YMgNi4 (F-43m), (111) surface by DFT-r2SCAN (remark: on the second side of (111), nearest to Ni) -> barrier to splitting adsorbed NH3 in r2SCAN 0.27 eV, transition-state energy for splitting NH3 in r2SCAN -0.68 eV, energy of NH3's fragments side by side in r2SCAN -2.03 eV
Na2Ba9Sn3O4(010) surface (Cmmm) by DFT-r2SCAN (remark: on (010), N next to Ba, H to Ba and O) -> barrier to splitting adsorbed NH3 in r2SCAN 0.16 eV, transition-state energy for splitting NH3 in r2SCAN -0.52 eV
Mn2Si (Cmcm), (001) surface by DFT-r2SCAN (remark: on (001), next to Mn) -> barrier to splitting adsorbed NH3 in r2SCAN 1.44 eV, transition-state energy for splitting NH3 in r2SCAN -0.02 eV, energy of NH3's fragments side by side in r2SCAN -0.76 eV
Fe3Al3Si2 (P-1), (10-1) surface by DFT-r2SCAN (remark: on (10−1), N next to Al, H to Al and Fe) -> barrier to splitting adsorbed NH3 in r2SCAN 0.99 eV, transition-state energy for splitting NH3 in r2SCAN -0.33 eV
BaSr3Ge2(100) surface (P2_1/m) by DFT-r2SCAN (remark: on (100), N next to Ba and Sr, H to Ba, Ge and Sr) -> barrier to splitting adsorbed NH3 in r2SCAN 0.53 eV, transition-state energy for splitting NH3 in r2SCAN -0.14 eV
La18OTe35(001) surface (Pm) by DFT-r2SCAN (remark: on the OTe8 side of (001), N next to La, H to La and O) -> barrier to splitting adsorbed NH3 in r2SCAN 0.55 eV, transition-state energy for splitting NH3 in r2SCAN -0.56 eV
Nb4N5(001) surface (I4/m) by DFT-r2SCAN (remark: on (001), N next to Nb, H to N and Nb) -> barrier to splitting adsorbed NH3 in r2SCAN 0.68 eV, transition-state energy for splitting NH3 in r2SCAN -0.27 eV
Ca2ZnN2(110) surface (I4/mmm) by DFT-r2SCAN (remark: on (110), N next to Ca, H to Ca and N) -> barrier to splitting adsorbed NH3 in r2SCAN 0.42 eV, transition-state energy for splitting NH3 in r2SCAN -0.17 eV